{"formula": "TiCrC2", "sg": "R-3m", "case": "neutral Ti-on-Cr antisite, 28-atom cell, from the pure elements", "xc": "PET-OMat-S (machine-learned potential)", "defect formation enthalpy ΔHf [eV]": -1.89}
{"formula": "ZrHf3O8", "sg": "Amm2, #38", "case": "neutral Hf-site vacancy (site 1 of 2), 24-atom cell, from the pure elements", "xc": "WC", "remark": "doubtful: it includes the strain energy of another functional's geometry", "defect formation enthalpy ΔHf [eV]": 16.69}